{"compound": "gaseous Mo(NH2)5", "method": "PBE0-D3(BJ)", "total dipole moment [D]": 0.53, "highest occupied molecular orbital eigenvalue, ε_HOMO [eV]": -6.22, "calculated H-L gap [eV]": 4.46, "ZPE [kJ mol⁻¹]": 333.5, "entropy at 298 K and standard pressure [J/(mol K)]": 417, "ω of the strongest IR band (harmonic) [cm⁻¹]": 696}